Computed values

When hydroxylated rutile SnO2(110), with 4.7 terminal OH and 4.7 bridging OH per nm², after replacing 2.3 OH per nm² by Cl (periodic surface cell, 1.29 nm² in area) is calculated with r2SCAN+rVV10 (remark: sensitive to the slab's thickness), the change in vacuum level on surface modification, aligned to the potential in the slab interior is 0.52 eV.

When H-saturated Si(110) (one H bonded to each top Si atom) after 3.2 HCl per nm² have been adsorbed (periodic surface cell, 1.25 nm² in area) is calculated with RPBE//r2SCAN+rVV10 (remark: a rebuilt layer, which a real surface needn't reach; r2SCAN+rVV10 missed its lab check on level shifts), the change in vacuum level on surface modification, aligned to the potential in the slab interior is 0.46 eV.

We ran r2SCAN+rVV10 on α-quartz SiO2(0001) with an initial geminal silanol density of 9.7 OH nm⁻², following HCl adsorption at 4.2 nm⁻² (periodic surface cell, 1.44 nm² in area) and found that its change in vacuum level on surface modification, aligned to the potential in the slab interior is 0.78 eV.

We ran r2SCAN+rVV10 on a rearranged form of amorphous InGaZnO4 with OH, after adsorbing 0.9 HCl per nm² (1.16 nm² cell) (remark: a rebuilt layer, which a real surface needn't reach; one patch of a glass that a learned potential made) and found that its change in vacuum level on surface modification, aligned to the potential in the slab interior is 0.47 eV.